| Formula | Space group | Case | Method | Remark | Result |
|---|---|---|---|---|---|
| sinoite (Si2ON2) | - | zirconium atom occupying a silicon lattice site (Zr_Si), at the chemical-potential limit giving the lowest formation energy, Δμ(Zr) = -1.95 eV, Δμ(Si) = -0.03 eV (elemental references) | r2SCAN with HSE06 band edges | not converged with the cell's size; not checked against measurements | formation energy with Fermi level at valence band top (charge 0) 2.48 eV; formation energy with Fermi level at valence band top (charge -1) 8.08 eV; formation energy with Fermi level at valence band top (charge -2) 13.43 eV; formation energy with Fermi level in mid gap 2.48 eV |
| cubic BAs | - | interstitial aluminum (Al_i), best-case growth conditions for incorporation, μ_Al = -1.25 eV with the elemental standard state as zero | r2SCAN with HSE06 band edges + a hydrogenic model with r2SCAN's band mass | a lower state may be missing; not checked against measurements | formation energy with Fermi level at valence band top (charge 0) 8.76 eV |
| zinc-blende GaAs | - | manganese atom occupying a gallium lattice site (Mn_Ga), at the chemical-potential limit giving the lowest formation energy, Δμ(Mn) = -0.51 eV, Δμ(Ga) = -0.39 eV (elemental references) | r2SCAN with HSE06 band edges | not checked against measurements | formation energy with Fermi level at valence band top (charge 0) 1.04 eV; formation energy with Fermi level at valence band top (charge -1) 1.28 eV; formation energy with Fermi level in mid gap 0.61 eV |
| monoclinic ZrO2 | P21/c | iridium atom occupying a zirconium lattice site (Ir_Zr), at the chemical-potential limit giving the lowest formation energy, Δμ(Ir) = -0.66 eV, Δμ(Zr) = -9.04 eV (elemental references) | r2SCAN with HSE06 band edges | not checked against measurements | formation energy with Fermi level at valence band top (charge +3) -1.66 eV; formation energy with Fermi level at valence band top (charge +2) -1.21 eV; formation energy with Fermi level at valence band top (charge +1) 0.04 eV; formation energy with Fermi level at valence band top (charge 0) 1.87 eV; formation energy with Fermi level at valence band top (charge -1) 4.52 eV; formation energy with Fermi level at valence band top (charge -2) 8.94 eV |